DFT results

| Compound | Space group | System | Functional | Remark | Result |
|---|---|---|---|---|---|
| threefold-coordinated N with a dangling bond (bonded to three Ga) near Si3N4/Al0.25Ga0.75N interfaces on polar Al0.25Ga0.75N faces | - | 0.9 Å into the Al0.25Ga0.75N from interface 2, the N face, (000-1), of Al0.25Ga0.75N against Si3N4, total charge 0, reaction: N-H + H′2 → N-H′ + HH′ | r²SCAN | one path at one site in one model; an end point may not be fully relaxed; the path dips below its end; not checked against measurements | energy of the final state with respect to the neutral passivated site alone and a free H2 molecule 0.83 eV |
| gas-phase reaction GeFI2⁻ → GeFI + I⁻ | - | - | ωB97M-V//ωB97X-D3(BJ) | not checked against measurements | D(0 K) 1.62 eV |
| interstitial H atom near the interface of a SiO2 layer on Si(111) | - | bonded to 2 Si (charge +1) or 1 Si (charge -1), 9.0 Å into Si from interface 2 | TASK | one site in one model; a metastable level in HSE06; the same calculation in HSE06 missed its lab check | thermodynamic transition level ε(+1/0) relative to the Si valence band maximum 0.75 eV; thermodynamic transition level ε(0/-1) relative to the Si valence band maximum 0.57 eV |
| β-Si3N4 | - | zirconium at the silicon position, charge -1, spin 1/2, about Cs symmetry, nucleus: Si with 4 N at 1.73 to 1.74 Å, 4.59 Å from the atom with the most spin | DD-PBE0 on HSE06 geometries | - | integrated spin magnetization in the atom's Voronoi volume 0.015 electrons |
| SiC | P6_3mc | γ-line for a rigid shift of 1/3[-12-10] on the (10-10) plane, cut through the narrow interlayer gap, 0.89 Å wide | r²SCAN | - | slip vector magnitude 3.075 angstrom |
| c-In2O3 | - | diffusion of oxygen-site sulfur via oxygen vacancies, path: the lowest for long-range travel, charge +2 | r²SCAN | a rival form or path lies close; not checked against measurements | lowest eigenvalue of the saddle-point elastic dipole tensor relative to the orientation-averaged ground state (positive for lattice expansion) 2.6 eV; middle principal value of the elastic dipole difference between the transition state and the orientational average of the ground state, positive for expansion 7.4 eV; maximum eigenvalue of the elastic dipole difference P_saddle − ⟨Pgs⟩, with ⟨ ⟩ the average over orientations (positive = expansive) 16.6 eV |
| amorphous HfO2 with 6.7 OH per nm² | - | C atom (bonded to O and 2 C, and to O of the surface) of intact adsorbed hexafluoroacetylacetone (enol), coverage 0.84 per nm² | PBEsol ΔSCF on r²SCAN+rVV10 geometries | its lab check passed, but had no case like this; one small patch, and a learned potential made the glass; at best metastable, as a reacted form is lower; a bond of the surface opens | BE(C 1s) relative to E_vac of the surface prior to adsorption (single-line experimental calibration) 293.41 eV |
| a-In–Ga–Zn–O with cation ratio In:Ga:Zn = 2:1:2 | - | In atom (with a share of the trapped electrons; neighbours O at 2.10, 2.14, 2.16 and 2.47 Å; nearest metal Ga at 2.65 Å; 2.58 Å from the defect) at interstitial H (charge -1; as a hydroxyl; nearest metals Zn at 2.3 Å, In at 2.5 Å, Zn at 2.5 Å, In at 2.6 Å and Ga at 2.7 Å) | HSE06 on r²SCAN geometries | such values missed their lab check, which had only other elements; a learned potential made the glass; it may ionize in a larger cell; metals trap two of the electrons, and in HSE06 such forms are almost never as stable as charge +1; includes a lasting rearrangement of the glass | indium-115 quadrupolar coupling C_Q -338 MHz; quadrupolar asymmetry parameter ηQ 0.76 |